First-principles data

When ZnAs2Te (R3m) (biaxial ε_∥ = +1%, (0001) plane) is calculated with r2SCAN+D4, the harmonic average of the effective mass of holes over crystal directions is 0.280 m_0, the energy relative to the unstrained structure is 1.679 meV atom⁻¹ and the average of the two in-plane principal stresses (tension taken as positive) is 1.114 GPa.
When α-cristobalite germanium dioxide is calculated with WC, the harmonic average of the effective mass of holes over crystal directions is 2.743 m_0.
When Si (Fd-3m) is measured, the hole mass is 0.49 m_e (300 K). We ran r2SCAN on open-framework Si (Si24) (Cmcm) and found that its harmonic average of the effective mass of holes over crystal directions is 0.297 m_0.
We ran mBEEF on Ag2InAsS4 (Ama2) and found that its harmonic average of the effective mass of holes over crystal directions is 0.656 m_0.